Simulation summary

formula	symmetry	case	functional	total spin moment per cell [μB]	max. atomic spin moment ms [μB]
CdMg4O5	I-4m2	N substituting for O (site 3 of 3), 10% N	PBEsol	1.002	0.510
ordered Mg0.5Cd0.5SnO3	#146	neutral Cd monovacancy (VCd), simulation box of 40 atoms	PBEsol	2	0.236